Calculated properties

Task: estimate the PBEsol on r²SCAN geometries result for Cd diffusion via vacancies in C2 Si1 Ti3 (P6_3/mmc) (substitutional on the Si site, paired with V_Si) (remark: the same calculation in r2SCAN missed its lab check; diffusion in real samples may be far faster).
Answer: activation energy of diffusion with equilibrium vacancies (against bulk Si) 3.29 eV

Q: What does r2SCAN meta-GGA give for Ag migration by the vacancy mechanism in Nb (Im-3m) (on Nb's site, paired with a vacancy of Nb) (remark: this method missed its lab check on differences between solutes)?
A: The activation energy of diffusion with equilibrium vacancies is 3.50 eV and the activation energy of diffusion at a fixed vacancy concentration is 0.71 eV.

Q: What does r2SCAN meta-GGA give for Na migration by the vacancy mechanism in NbN (P-6m2) (on Nb's site, paired with a vacancy of Nb, rich limits set by the pure elements or spontaneous vacancies, ignoring other compounds) (remark: this method missed its lab check; a structure wasn't relaxed in its final electronic state; diffusion in real samples may be far faster)?
A: The activation energy of diffusion with equilibrium vacancies (Nb-rich) is 5.74 eV and the activation energy of diffusion with equilibrium vacancies (N-rich) is 3.08 eV.

Task: estimate the RPBE on r²SCAN geometries result for Pt diffusion via vacancies in Si2 Zr1 (Cmcm) (replacing Si, paired with a vacancy on the Si sublattice, axis lengths c < a < b, element-rich limits from the pure elements or spontaneous vacancy formation, ignoring other compounds) (remark: the same calculation in r2SCAN missed its lab check; diffusion in real samples may be far faster).
Answer: activation energy of diffusion with equilibrium vacancies (Zr-rich) 1.87 eV and activation energy of diffusion with equilibrium vacancies (Si-rich) 2.70 eV